Simulation summary

When Sn<sub>2</sub>Zn<sub>2</sub>SeTe<sub>3</sub> (Cmmm, orthorhombic) is calculated with PET-OMAD-S (machine-learned potential), the volume is 25.6 Å3/atom.
We ran PET-OMat-S (machine-learned potential) on U<sub>2</sub>Hf (P6/mmm, hexagonal) and found that its volume is 20.7 Å3/atom.